Simulation summary

At the SCAN+rVV10 level, a neutral Al antisite on the Ag site (site 1 of 2) in AgAl (P21/m) (32-atom host supercell, Ag-rich regime) (remark: doubtful: it includes the strain energy of another functional's geometry) shows a ΔEf of 0.7 eV.
According to DFT-r2SCAN, a neutral Sn antisite on the Se site (next to 5 Pb and 1 Sn) in Pb3SnSe4 (P-1) (32-atom simulation cell, with respect to the elemental phases) (remark: doubtful) has a ΔEf of 2.5 eV.
At the MACE-MPA-0 (machine-learned potential) level, a neutral Ni vacancy in SrNi2Ge (P63/mmc) (32-atom simulation cell, with respect to the elemental phases) shows a ΔEf of 0.5 eV.
According to DFT-r2SCAN, a neutral Sn-on-Ga antisite in Zr4GaSnC2 (P-6m2) (32-atom cell, from the pure elements) has a ΔEf of -0.3 eV.
At the DFT-r2SCAN level, a neutral Sc vacancy in Y3ScO6 (Cmc21) (40-atom cell, from the pure elements) shows a ΔEf of 12.6 eV.
At the rVV10 level, a neutral Hf interstitial in Hf2ZrS4Se2 (P3m1) (36-atom cell, from the pure elements) shows a ΔEf of -1.3 eV.
According to SOGGA, a neutral In vacancy in Nb3In (P4/mmm) (32-atom host supercell, Nb-rich regime) (remark: doubtful: it includes the strain energy of another functional's geometry) has a ΔEf of 3.1 eV.
According to DFT-HSE06, a neutral O vacancy (next to 1 Hf and 2 Sn) in HfSnO4 (Pmmm) (24-atom cell, from the pure elements) (remark: doubtful: it includes the strain energy of another functional's geometry) has a ΔEf of 4.7 eV.
According to DFT-HSE06, a neutral La vacancy (site 2 of 2) in La3TiAl2O9 (Cmmm) (30-atom cell, from the pure elements) (remark: doubtful: it includes the strain energy of another functional's geometry) has a ΔEf of 6.1 eV.
At the r2SCAN+D3(BJ) level, a neutral Sn vacancy in tin sesquiselenide (R-3m) (35-atom host supercell, Sn-rich regime) shows a ΔEf of 1.1 eV.
At the DFT-PBEsol level, a neutral Mg vacancy (site 1 of 3) in CaMg5Se6 (C2/m) (36-atom simulation cell, with respect to the elemental phases) shows a ΔEf of 4.5 eV.
According to r2SCAN+SOC, a neutral Pt vacancy (next to 10 Cu and 2 Pt) in Pt3Cu7 (P-1) (30-atom host supercell, Pt-rich regime) (remark: doubtful: it includes the strain energy of another functional's geometry) has a ΔEf of 1.6 eV.